First-principles data

Formula, Symmetry, System, Method, Remark, "E_ads per H atom (vs. ½ H₂, negative = exothermic, ZPE excluded) [eV]"
CoSi, P2₁3, "free-standing (111) nanofilm (thickness 0.76 nm), 12 atomic layers, unlike faces with the top one Co-terminated and cut 0.71 Å above the next Si layer, with 3 H atoms/nm² adsorbed in an ordered layer on the top face", r2SCAN, "not checked against measurements; magnetic here, unlike the bulk, perhaps spuriously", -0.42